| Compound | Symmetry | Case | Method | Remark | Result |
|---|---|---|---|---|---|
| Ni adatom on freestanding 1H-MoS2 (monolayer) with one Mo atom substituted by Nb | - | - | RPBE on r2SCAN+rVV10 geometries | not checked against measurements; the path crosses beside the opening | barrier to pass through the sheet from where it lands 3.54 eV |
| SiMe3(NEt2) adsorbed on amorphous HfO2 with 6.7 OH per nm² | - | coverage 0.84 per nm², intact | ωB97M-V//r2SCAN+rVV10 | not checked against measurements; one small patch, and a learned potential made the glass | adsorption energy (negative if bound) -1.15 eV |
| porous OSG (SiCOH) with CH3/Si = 2/3 (Si27C18O45H54 cell) | - | one CO molecule, at one cell's lowest site, centred 2.81 Å from the nearest atom of the undisturbed glass, closest contact C to H 2.84 Å | r2SCAN on r2SCAN+rVV10 geometries | not checked against measurements; the glass is a bond-switching model | solution energy (from the free gas, negative if bound) -0.07 eV |
| CH3NH* → CH3* + NH* on Si-terminated IrSi(011) (lattice parameters b < a < c) | - | - | harmonic transition-state theory on optB88-vdW//rev-vdW-DF2 | the same calculation in rev-vdW-DF2 missed its lab check on barriers | log10 of the forward rate constant in s⁻¹ (200 °C) -15.1; log10 of the forward rate constant in s⁻¹ (300 °C) -10.2; log10 of the forward rate constant in s⁻¹ (400 °C) -6.7; log10 of the backward rate constant in s⁻¹ (300 °C, per site at unit coverages) -6.7 |
| HfZrO4 | Pc | Ta on Hf's site, an ordered alloy, in its lowest form at each charge | DFT-HSE06 | not checked against measurements | relaxation volume (charge 0) -1.7 Å³ |
| underdense amorphous InGaZnO4 of density 5.53 g/cm³ | - | O atom (bonded to 1 In and 2 Zn; 3.31 Å from the defect) at an O vacancy (charge 0; the missing O was bonded to 1 In, 2 Ga and 1 Zn; nearest metals Ga at 1.7 Å, Zn at 1.8 Å, In at 2.4 Å, Ga at 2.5 Å and Ga at 3.4 Å) | LAK on r2SCAN geometries | such values missed their lab check; a learned potential made the glass | quadrupole coupling C_Q of ¹⁷O 4.44 MHz |
| CH3CHO* on Al/Rh-terminated RhAl(110) | - | - | r2SCAN+rVV10//rev-vdW-DF2 | the same calculation in rev-vdW-DF2 missed its lab check | adsorption energy (negative if bound) -1.20 eV; formation energy (against CH4(g), H2O(g) and H2(g)) 1.67 eV |
| the intrinsic stacking fault on (1 1 1) with displacement vector 1/6[1 1 -2] in fcc Ir | - | - | PBEsol + Landauer transport | the same calculation in r2SCAN missed its lab check | specific resistance 0.134 fΩ m²; mean electron reflection probability 20.4 %; Landauer conductance per area 1.519 ×10¹⁵ S/m² |
| gaseous TiO(OH)2 | - | name: dihydroxooxotitanium | CCSD(T)//ωB97X-D3(BJ) | not checked against measurements | vertical ionization energy 11.84 eV; adiabatic ionization energy 10.38 eV; vertical electron affinity 0.84 eV; adiabatic electron affinity 1.14 eV; anion vertical detachment energy 1.33 eV |
| bare Al(111) surface | - | reaction MoO2Cl2 → MoOCl2* + O* (dissociative adsorption), 1.10 nm² cell | RPBE//r2SCAN+rVV10 | not checked against measurements; other bonds change too | reaction energy (from the separated reactants to the product) -2.21 eV |
| reaction Al(C2H5)2(EtCp)* → Al(C2H5)2* + (EtCp)* on Al/Ni-terminated NiAl(110) | - | - | harmonic transition-state theory on RPBE//rev-vdW-DF2 | a bond is so stretched that an adsorbate may be little more than its pieces; only an estimate, as no saddle converged; the reactant is unbound in this method, so this means little | log10 of the forward rate constant in s⁻¹ (200 °C) 8.0; log10 of the forward rate constant in s⁻¹ (300 °C) 8.9; log10 of the forward rate constant in s⁻¹ (400 °C) 9.5 |
| non-crystalline SiO2 with 4.1 surface OH groups per square nanometer | - | reaction O-H* + Hf(NMe2)4 → O-Hf(NMe2)3* + HNMe2 (Hf(NMe2)4 = tetrakis(dimethylamido)hafnium) at a full inhibitor layer of 2,2,6,6-tetramethyl-3,5-heptanedione (enol) (bound by Hthd + OH* → C11H19O2* + H2O; 1.4 per nm²), less one molecule per cell,, 1.45 nm² cell, gas at 10 Pa | transition-state theory on HSE06-D3(BJ)//r2SCAN+rVV10 | not checked against measurements; from a constrained structure, not a true saddle; one patch of a glass that a learned potential made; other bonds change too; the slab has a lower form; with estimated vibrations | log10 of the reverse rate constant in s⁻¹ (250 °C) -11.4 |
| CH2C(O)CHC(O)CHO adsorbed on the Cu (111) facet | - | - | RPBE//rev-vdW-DF2 | the same calculation in rev-vdW-DF2 missed its lab check; some starts fell apart, so it may be short-lived | formation energy (against CH4(g), H2O(g) and H2(g)) 10.27 eV |
| gaseous VCl4⁻ | - | triplet, anion of: vanadium tetrachloride | ωB97X-D3(BJ) | - | zero-point energy 0.132 eV; lowest harmonic wavenumber 89 cm-1; highest harmonic wavenumber 419 cm-1 |
| S at the coincidence interface of Cu(111) with Ta-terminated WC-type TaN(0001) | - | one solute atom per 0.66 nm², matched at 4:3 surface cells, rotated by 30°, TaN strained by -0.6% and -0.6% | RPBE | not checked against measurements; an idealized interface, with no sites tried inside the TaN | segregation energy from a substitutional site in bulk Cu (negative if bound) (most stable site) -1.08 eV |
| defect complex V_O + 2 F near the heterointerface of an amorphous Al2O3 film on amorphous InGaZnO4 | - | 2.0 Å into the amorphous Al2O3 from interface 2 | HISS | one site in one model; a lower structure may be missing; not checked against measurements | binding energy (positive if bound) relative to 2 free F atoms (Fermi level at the VBM of amorphous InGaZnO4) 2.68 eV; binding energy (positive if bound) relative to 2 free F atoms (Fermi level at mid-gap of amorphous InGaZnO4) 6.23 eV; binding energy (positive if bound) relative to 2 free F atoms (Fermi level at the CBM of amorphous InGaZnO4) 9.78 eV |